Simulation summary

Calculations on zirconium molybdate in P-3m1, no. 164 ([11-20] axis strained uniaxially by +2%) with r2SCAN+rVV10 (remark: doubtful: the cells may differ in a second way, such as a distortion that only some of them made, so their differences needn't come from the stated change) yield a calculated smallest direct gap of 3.397 eV.
Calculations on Sn3Zr2SSe9 in P3m1, no. 156 (uniaxial [11-20] strain of +3%, laterally clamped) with HSE06+D3 yield a calculated smallest direct gap of 1.657 eV, an energy relative to the unstrained cell of 7.530 meV/atom and a uniaxial stress, positive in tension of 3.017 GPa.
Calculations on CCl3F3Ge in C2/m, no. 12 (lattice parameters set to CCl3F3Si values) with B3PW91 yield a calculated smallest direct gap of 6.571 eV.
With rev-vdW-DF2, we obtain for SeO2Cl2 in Fdd2 a calculated smallest direct gap of 2.054 eV.